compound  symmetry  functional  ΔH_f [eV per atom]
BiSb3Te6  R3m  revPBE+D3  -0.17
Nb2Pb4C3Ge3  No. 156  r2SCAN meta-GGA  0.66